| Formula | Symmetry | System | Method | Result |
|---|---|---|---|---|
| SrAg₂V₄O₁₂ | P4/nbm, #125 | - | r²SCAN | root mean square atomic displacement (Ag, ∥ c, 298 K) 0.119 angstrom; rms displacement of Ag perpendicular to c at 298 K 0.130 angstrom; root mean square atomic displacement (Sr, ∥ c, 298 K) 0.099 angstrom; rms displacement of Sr perpendicular to c at 298 K 0.091 angstrom; root mean square atomic displacement (V, ∥ c, 298 K) 0.094 angstrom; rms displacement of V perpendicular to c at 298 K 0.091 angstrom |
| Na₄P₄O₁₂·4H₂O | P1̄, #2 | negative charge carriers (e⁻) | HSE06+SOC | thermoelectric power (TEP) at 600 K with doping of 1e+18 per cubic centimetre -504 μV/K; thermoelectric power (TEP) at 600 K with doping of 1e+19 per cubic centimetre -308 μV/K; thermoelectric power (TEP) at 600 K with doping of 1e+20 per cubic centimetre -131 μV/K |
| monoclinic Ga₂Se₃ | - | hole-type charge carriers | HSE06+SOC | thermoelectric power (TEP) at 300 K with doping of 1e+18 per cubic centimetre 483 μV/K; thermoelectric power (TEP) at 300 K with doping of 1e+19 per cubic centimetre 291 μV/K; thermoelectric power (TEP) at 300 K with doping of 1e+20 per cubic centimetre 131 μV/K; thermoelectric power (TEP) at 300 K with doping of 1e+21 per cubic centimetre 50 μV/K |
| Cs2(N3)Br | P4/mbm | electrons | r2SCAN+SOC | peak relaxation-time-normalized power factor at 300 K with S at least 100 μV K⁻¹ in absolute value 3.7 ×10¹⁰ W/(m K² s); peak relaxation-time-normalized power factor at 600 K with S at least 100 μV K⁻¹ in absolute value 14 ×10¹⁰ W/(m K² s) |